CmVO$_4$ [P2$_1$/c, monoclinic]
functional: r2SCAN+U
Γ-point spin-phonon shift: 0 cm-1
min ω$_{opt}$(Γ) over both magnetic orders: 53 cm-1

Nb$_3$W [Fm$\bar{3}$m, cubic], (111) surface plane
functional: PBEsol
specific surface energy: 2.89 J/m²

Cs$_2$TlCdGaSe$_4$ [P2$_1$2$_1$2$_1$, orthorhombic]
functional: HSE06
average volume per atom: 35.8 Å³/atom

NaBC5 [P-6m2], bands: hse06, direction: fastest, kelvin: 300, field: 100, length: 50
functional: ensemble Monte Carlo (on r2SCAN's valleys corrected by HSE06)
peak electron drift velocity: 3.12 10⁷ cm/s
field strength at which the electron drift velocity rises to 90% of its maximum: 22 kV/cm
electron velocity roll-off from the peak field E$_p$ to 2E_p: 6 %
electron drift velocity at 100 kV/cm: 2.92 10⁷ cm/s
average electron energy at 100 kV/cm: 0.475 eV
average electron transit velocity for the first 50 nm traveled in a 100 kV/cm field: 4.12 10⁷ cm/s

SrFe$_4$O$_7$ [P$\bar{3}$1c, trigonal], (10$\bar{1}$0) surface plane
functional: r²SCAN
specific surface energy: 0.94 J/m²

CoCu7Ga8Al8 [F-43m]
functional: r²SCAN
net spin moment: 0.00 μB per atom

Zr3B4N [P-6m2]
functional: r²SCAN
net spin moment: 0.00 μB per atom

hexagonal GeSe
functional: r2SCAN+rVV10
E$_f$: -0.24 eV/atom
observed: GeSe (Pnma): formation enthalpy = -50.3 kJ/mol (298.15 K)

CdZnGe2As4 [I-4]
functional: HSE06
calculated VBM–CBM gap: 0.71 eV

Ti$_2$V$_2$W$_3$Zn [P4mm, tetragonal]
functional: r²SCAN
shear modulus: 57 GPa
modulus of elasticity: 156 GPa

Dy$_2$PS [R$\bar{3}$m, rhombohedral]
functional: r²SCAN
minimum ħω_p over polarizations: 5.07 eV
ratio of the second-largest to the largest principal plasma energy: 1
total solar absorptance of a smooth, flat surface: 46 %
daylight transmittance at a film thickness of 10 nm: 82 %
−ε′/ε″ (633 nm): 0.00
reflectivity R(λ = 633 nm): 3 %

Li$_{10}$Au$_3$Ge$_3$Te$_2$ [R3m, rhombohedral]
functional: r²SCAN
calculated VBM–CBM gap: 0.00 eV